Task: estimate the HSE06 result for Co on Si's site in zinc-blende SiGe [F-43m] (an ordered alloy, charge 0, spin 1/2, about C3v symmetry) (remark: may be spin-contaminated).
Answer: total spin population on the Co atoms 2.09 electrons, total spin population on the Ge atoms -0.76 electrons and total spin population on the Si atoms -0.33 electrons